DFT results

- L12 VPd₃, (111) slab, slab thickness = 11.1 Å: PBEsol density of states within about 0.2 eV of the Fermi level 1.070 states/eV per atom, spin polarisation near the Fermi level 64.28 %, largest spin moment on one atom 1.567 μB
- monoclinic ScHf₂Zr₃N₆ (space group C2/m), (010) slab, slab thickness = 9.6 Å: PBEsol density of states within about 0.2 eV of the Fermi level 0.379 states/eV per atom
- tetragonal YZrAs (space group I4/mmm): r2SCAN+D3(BJ) density of states within about 0.2 eV of the Fermi level 0.797 states/eV per atom
- tetragonal Ta₂MnFe (space group P4/mmm), (110) slab, slab thickness = 6.4 Å: PBEsol density of states within about 0.2 eV of the Fermi level 0.955 states/eV per atom, spin polarisation near the Fermi level -35.33 %, largest spin moment on one atom 0.740 μB
- orthorhombic BaHg₂ (space group Imma), (110) slab, slab thickness = 6.5 Å: PBEsol density of states within about 0.2 eV of the Fermi level 0.849 states/eV per atom
- ScZr₈, film, in (101̄0) orientation,, t_film ≈ 7 Å, surface ∥ parent {11-20}_hex, Hf replacing the outermost Zr: HSE06 density of states within about 0.2 eV of the Fermi level 1.302 states/eV per atom
- orthorhombic Co₂PtNi₄ (space group Imm2), (100) slab, slab thickness = 6.3 Å: r2SCAN density of states within about 0.2 eV of the Fermi level 0.949 states/eV per atom, spin polarisation near the Fermi level -70.18 %, largest spin moment on one atom 2.222 μB
- trigonal Ag₅Cu (space group P3̄m1): r2SCAN density of states within about 0.2 eV of the Fermi level 0.260 states/eV per atom
- VWAsP (space group Pmn21), (010) surface, 5.7 Å film: PBEsol density of states within about 0.2 eV of the Fermi level 0.835 states/eV per atom
- rhombohedral BaPt₂In (space group R3̄m), (112̄0) slab, slab thickness = 4.6 Å: AM05 density of states within about 0.2 eV of the Fermi level 0.436 states/eV per atom
- Ba2Pt4InSn (space group P-3m1), (10-10) surface, 12.0 Å film: PBEsol density of states within about 0.2 eV of the Fermi level 0.566 states/eV per atom
- SrPdGa2 (space group R-3m), (11-20) surface, 10.8 Å film: HLE17 density of states within about 0.2 eV of the Fermi level 0.774 states/eV per atom
- trigonal CoAuCuSn₃ (space group P3̄m1), (101̄0) slab, slab thickness = 7.0 Å: r2SCAN density of states within about 0.2 eV of the Fermi level 0.608 states/eV per atom
- monoclinic Sr₂AuCu (space group P2₁/m), (100) slab, slab thickness = 11.5 Å: PBEsol density of states within about 0.2 eV of the Fermi level 0.491 states/eV per atom
- hexagonal Co₃PtNi₃ (space group P6₃/m), (0001) slab, slab thickness = 4.1 Å: r2SCAN+rVV10 density of states within about 0.2 eV of the Fermi level 1.000 states/eV per atom, spin polarisation near the Fermi level -73.36 %, largest spin moment on one atom 2.135 μB
- orthorhombic TaPdTe₅ (space group Cmcm), free-standing 2D crystal, 1-layer: r2SCAN+D3(BJ) density of states within about 0.2 eV of the Fermi level 0.334 states/eV per atom
- Y3Cu2Al (space group P4/mmm), (110) surface, 4.9 Å film: LDA density of states within about 0.2 eV of the Fermi level 1.202 states/eV per atom
- orthorhombic Sc₃Cu (space group Immm), (010) slab, slab thickness = 4.8 Å: LDA density of states within about 0.2 eV of the Fermi level 2.064 states/eV per atom
- orthorhombic Hf₂ZnC (space group Cmcm), (001) slab, slab thickness = 6.7 Å: PBEsol density of states within about 0.2 eV of the Fermi level 0.460 states/eV per atom
- ScNbGe (space group I4/mmm): r2SCAN density of states within about 0.2 eV of the Fermi level 0.977 states/eV per atom
- tetragonal Ir₂Zn₂B (space group P4/mbm), (100) slab, slab thickness = 5.7 Å: HSE06 density of states within about 0.2 eV of the Fermi level 0.283 states/eV per atom
- tetragonal Ti₄N₅ (space group I4/m), (100) slab, slab thickness = 13.2 Å: optB88-vdW density of states within about 0.2 eV of the Fermi level 0.219 states/eV per atom
- Mn2Ni4Zn3 (space group C2/m), (110) surface, 9.9 Å film: PBEsol density of states within about 0.2 eV of the Fermi level 0.579 states/eV per atom, spin polarisation near the Fermi level -12.88 %, largest spin moment on one atom 3.758 μB
- HfSi₂ (hafnium disilicide), film, in (0001) orientation,, thickness t ≈ 11 Å: HSEsol density of states within about 0.2 eV of the Fermi level 0.309 states/eV per atom